Computed values

- HgBeZn2S4 [R3m, no. 160]: DFT (PBEsol) (remark: doubtful) mean electronic relative permittivity 6.827, long-wavelength refractive index (mean over directions) 2.613